DFT results

Al$_6$NAs$_5$ (R3) by GFN1-xTB (tight binding) -> wavenumber of the lowest-lying optical phonon at the Brillouin zone centre (negative if imaginary) 45.49 cm-1
Re$_8$Ge (I4/mmm) by SevenNet-0 (machine-learned potential) -> wavenumber of the lowest-lying optical phonon at the Brillouin zone centre (negative if imaginary) -33.51 cm-1